PtV2S6, sheet by GGA-PBEsol → electron work function 5.44 eV
Ti4Co3 (0001) surface [P63/m], slab thickness = 10.5 Å by MS-B86bl (remark: doubtful: it includes the strain energy of another functional's geometry) → surface energy per unit area 2.31 J m⁻²